Calculated properties

Sc₂GaAl₃N₆ (No. 8) by HSE (remark: doubtful: it includes the strain energy of another functional's geometry) -> total energy with respect to the C2/m configuration with 57% unlike-atom pairs -24.28 meV per atom